Computed values

Compound	Space group	Case	Theory	Result
PdTa2S3Se3	Cm	sheet, 1 layer	PBE+D3(BJ)	density of states within about 0.2 eV of the Fermi energy 0.150 states/eV per atom
SnSi2Ge3	P3m1	neutral Sn-on-Ge antisite (next to 1 Si and 3 Sn), 24-atom cell	DFT-PBEsol	average outward movement of the atoms coordinating the defect site 0.124 Å; maximum atomic displacement in the host lattice 0.181 Å
(010) HfMoP$_{2}$ surface	Imm2, no. 44	t$_{film}$ = 6.8 Å	PET-MAD-S 1.6 (machine-learned potential)	surface energy γ 2.29 J/m²
(010) GeSi$_{2}$ surface	Imm2, no. 44	H-terminated 5.9 Å slab	HSE06@PBE	calculated direct band gap 2.169 eV